Task: estimate the rev-vdW-DF2 result for the band of the N-H stretch of NH bonded to Mo and N (mixed with the symmetric N-H stretch of weakly hydrogen-bonded NH2 bonded to N; one mode per cell) at the reacting site after the step O-MoCl4* + N2H4 → O-MoCl3(NHNH2)* + HCl (earlier: MoCl5 binds at O-H and loses Cl as HCl) on hydroxylated α-cristobalite SiO2(101) (single silanols, 4.9 OH/nm²) (supercell cross-section 1.6 nm²) (remark: the product may have lower forms).
Answer: mean length of the bonds involved in the stretch 1.031 angstrom

Q: What does r2SCAN+rVV10 give for the band of the C-H stretch of CH bonded to two C and Pt (2 modes per cell) at the reacting site after the step Pt(MeCp)Me3 → Pt(MeCp)Me2* + Me* on uncovered (111) face of iridium (supercell cross-section 1.0 nm²) (remark: other bonds also changed, which the equation doesn't show; the product may have lower forms)?
A: The mean length of the bonds involved in the stretch is 1.083 angstrom and the Cartesian force constant of the bonded pair projected onto the bond axis is 33.2 eV/Å².

Q: What does r2SCAN+rVV10 give for the band of the symmetric N-H stretch of weakly hydrogen-bonded NH2 bonded to Si (one mode per cell) at the reacting site after the step N-H* + Si(nPr)(OMe)3 → N-Si(nPr)(OMe)2* + MeOH on (0001) surface of β-Si3N4 bearing 6.0 NH2 and 6.0 NH per square nanometer (supercell cross-section 1.5 nm²) (remark: the product may have lower forms)?
A: The mean length of the bonds involved in the stretch is 1.013 angstrom, the Cartesian force constant of the bonded pair projected onto the bond axis is 41.4 eV/Å² and the r(H···N/O) hydrogen bond is 2.50 angstrom.

Q: What does r2SCAN+rVV10 give for the band of the antisymmetric Ge-H stretch of GeH3 bonded to Ge (mixed with the antisymmetric Ge-H stretch of GeH3 bonded to Si; 2 modes per cell) at the reacting site after the step Ge2H6(g) → GeH3* + GeH3* (at the two atoms of one dimer (bare Si and bare Ge)) on Si(001)-(2×1) surface terminated with hydrogen except at the reaction site (supercell cross-section 2.4 nm²) (remark: the product may have lower forms)?
A: The mean length of the bonds involved in the stretch is 1.529 angstrom and the Cartesian force constant of the bonded pair projected onto the bond axis is 15.7 eV/Å².

Q: What does rev-vdW-DF2 give for the band of the symmetric C-H stretch of CH3 bonded to C (one mode per cell) at the reacting site after the step O-H* + Si(nPr)Cl3 → O-Si(nPr)Cl2* + HCl on hydroxylated α-Al2O3(0001) (15.3 bridging OH/nm²) (supercell cross-section 1.4 nm²) (remark: the product may have lower forms)?
A: The mean length of the bonds involved in the stretch is 1.105 angstrom.

Q: What does rev-vdW-DF2 give for the band of the W-F stretch of F bonded to W (the higher in wavenumber of 2 such; one mode per cell) at the reacting site after the step O-H* + O-WF5* → (O)2WF4* + HF (earlier: WF6 binds at O-H and loses F as HF) on InGaZnO4 (amorphous, surface OH: 6.9 nm⁻²) (supercell cross-section 1.2 nm²) (remark: one small patch, and a learned potential made the glass; the product may have lower forms)?
A: The mean length of the bonds involved in the stretch is 1.867 angstrom.

Task: estimate the rev-vdW-DF2 result for the band of the symmetric C-H stretch of CH3 bonded to C (4 modes per cell) at the reacting site after the step Hf(NEtMe)4 → Hf(NEtMe)3* + NEtMe* on pristine Ge(100) in the p(2×2) asymmetric-dimer structure (supercell cross-section 1.3 nm²) (remark: the product may have lower forms).
Answer: mean length of the bonds involved in the stretch 1.104 angstrom

Q: What does r2SCAN+rVV10 give for the band of the Mo-C stretch of CH3 bonded to In and Mo (one mode per cell) at the reacting site after the step InMe3 → InMe2* + Me* on uncovered (110) face of molybdenum (supercell cross-section 1.1 nm²) (remark: the product may have lower forms)?
A: The mean length of the bonds involved in the stretch is 2.236 angstrom, the Cartesian force constant of the bonded pair projected onto the bond axis is 5.5 eV/Å² and the weight of the assigned motion in the band is 77 %.

Task: estimate the rev-vdW-DF2 result for the band of the Hf-O stretch of OH bonded to two Hf (one mode per cell) at the reacting site before the step O-MoF5* + H2O → O-MoF4(OH)* + HF (earlier: MoF6 binds at O-H and loses F as HF) on HfO2(-111) (monoclinic, hydroxylated, terminal OH 2.3/nm², bridging OH 2.3/nm²) (supercell cross-section 1.3 nm²) (remark: other bonds also changed, which the equation doesn't show).
Answer: mean length of the bonds involved in the stretch 2.087 angstrom

Task: estimate the rev-vdW-DF2 result for the band of the Si-C stretch of CH3 bonded to Si (one mode per cell) at the reacting site after the step SiMe3(NMe2) → SiMe3* + NMe2* on uncovered (110) face of tungsten (supercell cross-section 1.1 nm²) (remark: the product may have lower forms).
Answer: mean length of the bonds involved in the stretch 1.911 angstrom

Task: estimate the r2SCAN+rVV10 result for the band of the free S-H stretch of hydrogen-bonded SH2 bonded to Zn (mixed with the S-H stretch of SH bonded to Zn; one mode per cell) on zinc-blende ZnS(110), with one H2S for each top Zn, a third of them split into SH and H (1.2 nm² cell).
Answer: mean length of the bonds involved in the stretch 1.346 angstrom, Cartesian force constant of the bonded pair projected onto the bond axis 24.6 eV/Å² and weight of the assigned motion in the band 75 %

Q: What does DFT-PBEsol give for the band of the C-H stretch of CH3 bonded to N (the highest in wavenumber of 3 such; one mode per cell) at the reacting site after the step O-H* + Hf(NMe2)4 → O-Hf(NMe2)3* + HNMe2 on OH/H-terminated AlN(10-10) (one OH on each surface Al, one H on each surface N) (supercell cross-section 0.9 nm²) (remark: the product may have lower forms)?
A: The mean length of the bonds involved in the stretch is 1.105 angstrom.